compound & symmetry & system & method & remark & result \\
\hline
Ge(100)-(2×1), with one H on each dimer atom & - & Mg atom (in C5H5Mg; bonded to 5 C, and to Ge of the surface) of the adsorbed product of the step Ge-H* + MgCp2 → Ge-Mg(C5H5)* + CpH, coverage 0.78 per nm² & HSE06 ΔSCF on r2SCAN+rVV10 geometries & not checked against measurements; the product may have lower forms & Mg 2p3/2 core-level shift vs. Mg bonded to 10 C in gas-phase magnesocene -1.28 eV \\
zircon-type ZrSiO4 & - & vacancy on the Zr sublattice, net spin 0 μB at charge 0 and 1 μB at charge -1, in a metastable form at charge -1 & DD-r2SCAN & a lower electronic state was found; one charge is never the lowest (negative U); such values missed their lab check & vertical emission energy for radiative electron capture at charge state 0 0.95 eV; vertical photoionization energy for electron emission from charge state -1 7.56 eV; vertical photoluminescence energy for hole capture at charge -1 0.12 eV; vertical hole photoionization energy of the defect in charge state 0 6.73 eV \\
reaction Ru(CH2CHCH2)2(cod)* + O* → Ru(cyclo[CCH2CH2CHCHCH2CH2CH])(CH2CHCH2)2* + OH* on Ru(0001) precovered with 7.5 O per nm² & - & 1.59 nm² cell, cod: 1,5-cyclooctadiene & rev-vdW-DF2 & the barrier may be too high, as the path starts above the reactants' lowest state & length of the breaking C-H bond in the transition state 1.41 Å; hydrogen-oxygen distance in the activated complex (bond being formed) 1.25 Å; imaginary frequency of the transition state (magnitude, rigid slab) 1349 cm^-1; net charge on the adsorbate at the saddle point (Bader partitioning) -0.48 e; ΔE_ZPE‡ for the forward reaction -0.22 eV \\
wurtzite AlN & #186 & Pd incorporated on the Al sublattice, net spin 1 μB at charge +2 and 2 μB at charge +1 & HSE06 + one-dimensional multiphonon theory & other routes probably dominate; such values missed their lab check badly, and real capture can be far faster & direct nonradiative multiphonon hole capture cross section at T = 300 K, initial charge state +1 6.1e-21 cm²; direct nonradiative multiphonon hole capture cross section at T = 150 K, initial charge state +1 7.2e-22 cm²; direct nonradiative multiphonon hole capture cross section at T = 450 K, initial charge state +1 1.7e-20 cm²; hole capture coefficient Cp at 300 K by direct multiphonon capture, initial charge state +1 5.7e-14 cm³/s; Ea of the hole-capture cross-section σp(T) around 300 K (initial charge state q = +1) 0.07 eV \\
V_N–F complex near the Si3N4/polar GaN interface & - & 1.5 Å into the amorphous Si3N4 from interface 1, the Ga face, (0001), of GaN against Si3N4 & HSE06 & one site in one model & integrated spin density in charge state 0 0.00 μ_B; F–Si bond length, the shortest bond of the F atom, in charge state 0 1.843 Å; IAO partial charge on F (charge state 0) -0.48 e \\
organosilicate glass (SiCOH) with CH3/Si = 1/3 (Si30C10O55H30 model) & - & reaction Si-CH3 + H2S → Si-SH + CH4 of one molecule with one Si-CH3 bond, at one 1.84 Å bond picked as typical, with the attacked Si bonded to 3 O and 1 C, and the leaving C to 3 H and 1 Si at angles of 110°, 111° and 111° to the bond & r2SCAN+rVV10 & the glass is a bond-switching model; the saddle has a second imaginary mode & ZPE correction to the barrier measured from the separated reactants (free gas and empty glass) 0.00 eV \\
diamond cubic Si & - & substitutional Se next to a Cl interstitial, charge 0, spin 1/2, about Cs symmetry, nucleus: Si with 1 Cl at 2.06 Å and 3 Si at 2.32 to 2.33 Å, 4.76 Å from the atom with the most spin & HSE06 & probably depends on the cell's size; sensitive to the k-mesh; the isotropic part lacks core polarization & ²⁹Si isotropic hyperfine coupling constant -18.0 MHz; b(²⁹Si) (A∥ = a + 2b) -1.13 MHz \\
TaN(001)/amorphous Al2O3/TaN(001) with an excess of 4.8 O atoms nm⁻² & - & Ta atom (bonded to 1 O at 2.02 Å and 5 N at 2.14 to 2.34 Å; bonded to the added O; 4.3 Å into the electrode from the electrode's other outer plane) at interstitial O (3.3 Å into the electrode from the electrode's outer plane) in a stack & r2SCAN & one small model of the interface; the stack has a lower, rebuilt form; includes a wider rearrangement of the stack & ground-state atoms-in-molecules (AIM) charge on Ta 1.78 e \\
gallium dangling bond back-bonded to three nitrogen atoms near the interface of Si3N4 on polar Al0.25Ga0.75N faces & - & 0.6 Å into the Al0.25Ga0.75N from interface 1, the metal face, (0001), of Al0.25Ga0.75N against Si3N4, total charge 0, reaction: Ga-H → bare Ga + H on a nearby anion & HSE06 & one path at one site in one model; a route with other bond changes is lower; not checked against measurements & ΔE‡ (forward) 2.63 eV \\
amorphous Si2N2O surface with 1.7 NH2/nm², 3.4 OH/nm² and 3.4 NH/nm² & - & etch step (*N)(*O)2Si(NH2) + HF(g) + NH3(g) → (*N)(*O)SiF(NH2) + *OH + NH3(g) (HF breaking the Si-O back bond, with NH3 as the proton's relay), at the Si that starts bonded to O at 1.63, O at 1.64, N at 1.71 and N at 1.72 Å, whose 1.63 Å bond breaks, 1.18 nm² cell & r2SCAN+rVV10 & a proton is already shared or passed in the adsorbed state; one patch of a glass that a learned potential made; one site of one small amorphous model; other bonds change too; the surface is metastable, as it has a lower form & ΔE_ZPE (coadsorption of both molecules, before reaction) 0.23 eV \\
clean (110) surface of molybdenum & - & Si atom (bonded to F and 3 C) of intact adsorbed SiMe3F, coverage 0.89 per nm² & PBEsol ΔSCF on r2SCAN+rVV10 geometries & its lab check passed, but had no case like this; at best metastable, as a reacted form is lower; the hole is probably overscreened in this small cell & Si 2p3/2 core-level binding energy (CLBE, Fermi-level reference, aligned to one measured peak) 101.81 eV \\
Br loss from MoBr4* to give MoBr3* and Br* on the Si-terminated (110) facet of Mo3Si already carrying 7.4 Cl adatoms per nm² & - & 1.35 nm² cell & r2SCAN+rVV10//rev-vdW-DF2 & the same calculation in rev-vdW-DF2 missed its lab check on clean surfaces' barriers; the layer rearranges into a higher form than its reference, and a lower one may exist & Ea from the adsorbed reactant 0.24 eV \\